Calculated properties

1. VNiAl (Cmcm, #63): r²SCAN compression modulus 156 GPa